DFT results

a free-standing (100) film of 6 cation layers cut from monoclinic (P21/c) Hf0.5Zr0.5O2, Hf and Zr in alternate planes, at +1.5% biaxial strain, bare; HSE06 on r2SCAN+rVV10 geometries (remark: not checked against measurements; the k-mesh can miss a band edge); χ (bulk CBM, two-surface average): 3.33 eV
a free-standing (111) film of 8 cation layers cut from polar orthorhombic (Pca21) ZrO2, polar axis c, with 1 × (OH⁻ added on the positive face and H⁺ added on the negative face) per 46 Å² cell; r2SCAN+rVV10 (remark: not checked against measurements; sensitive to the arrangement of H; the k-mesh can miss a band edge); depth of the bulk conduction band minimum below the vacuum level of the positive polar face: 2.54 eV; χ (bulk CBM, P⁻ surface): 2.00 eV
Pca2_1 HfO<sub>2</sub> (111) slab in vacuum (5 cation layers), polar axis c, with 1 H2O taken up on each face per 45 Å² cell; r2SCAN+rVV10 (remark: not checked against measurements; sensitive to the arrangement of H; the k-mesh can miss a band edge); depth of the bulk conduction band minimum below the vacuum level of the positive polar face: 1.32 eV; χ (bulk CBM, P⁻ surface): 3.38 eV
4-cation-layer rutile (P42/mnm) TiO<sub>2</sub>(110) slab in vacuum, 2×1 cell, with 1 H2O taken up on each face per 38 Å² cell; HSE06 on r2SCAN+rVV10 geometries (remark: not checked against measurements; sensitive to the arrangement of H; the k-mesh can miss a band edge); χ (bulk CBM, two-surface average): 3.70 eV
unsupported (11-20) nanosheet of 10 cation layers taken from the wurtzite polymorph of ZnO (P6_3mc), with 1 HCl taken up on each face per 29 Å² cell; r2SCAN+rVV10 (remark: not checked against measurements; sensitive to the arrangement of H; the k-mesh can miss a band edge); χ (bulk CBM, two-surface average): 5.97 eV
freestanding AlN thin film with (110) surfaces and 10 cation layers derived from the Fm-3m rocksalt structure, bare; HSE06 on r2SCAN+rVV10 geometries (remark: not checked against measurements; the k-mesh can miss a band edge); χ (bulk CBM, two-surface average): -0.24 eV